First-principles data

amorphous InGaZnO4 generated with a cooling rate of 270 K/ps, In atom (neighbours O at 2.06, 2.09, 2.11, 2.20 and 2.35 Å; nearest metal Ga at 2.92 Å; 2.33 Å from the defect) at an O vacancy (charge +1; the missing O was bonded to 2 In and 1 Ga; nearest metals Ga at 1.3 Å, In at 2.3 Å, In at 3.0 Å, Zn at 3.1 Å and Zn at 3.6 Å) | r2SCAN (remark: a learned potential made the glass; it may ionize in a larger cell; this form is never the stable one in HSE06) | integrated s spin density within the atom's PAW sphere 0.012 electrons | p contribution to the atom's net spin in its projector augmented-wave (PAW) sphere 0.009 electrons | spin-up minus spin-down d occupation in the atom's PAW sphere 0.004 electrons